[r²SCAN] Sr₂MnPd₃Sn₄ [P4̄m2]: Fermi-level density of states = 0.49 per eV per atom
[r2SCAN+rVV10] Ba₂AuAt [R3̄m]: Fermi-level density of states = 0.25 per eV per atom
[r²SCAN] Sr₃Zn₄Ge₂ [C2/m]: Fermi-level density of states = 0.43 per eV per atom
[r²SCAN] CaMn₅P₃ [Cmcm]: Fermi-level density of states = 0.44 per eV per atom
[r²SCAN] Zr₂Ti₄Zn₃N₃ [C2/c]: Fermi-level density of states = 0.45 per eV per atom
[r²SCAN] HfMn6GaGe5 [P6mm]: Fermi-level density of states = 0.31 per eV per atom
[r²SCAN] Sc2Ir5Si3 [Cmc21]: Fermi-level density of states = 0.20 per eV per atom
[r²SCAN] CuAu₆In₂ [P4₂/mnm]: Fermi-level density of states = 0.24 per eV per atom
[r²SCAN] La₅MgZn₆ [Immm]: Fermi-level density of states = 0.73 per eV per atom
[r²SCAN] SrMg3Zn2 [P6/mmm]: Fermi-level density of states = 0.44 per eV per atom
[r²SCAN] La3RhAg2 [Cmmm]: Fermi-level density of states = 0.86 per eV per atom
[r²SCAN] RuPdPt6 [P4/mmm]: Fermi-level density of states = 1.40 per eV per atom